- wurtzite aluminum nitride, vacancy-Si pair (VAl–SiAl), charge state 0, C1 symmetry: RPBE at r2SCAN's lattice shortest Si–N bond length at the defect 1.694 Å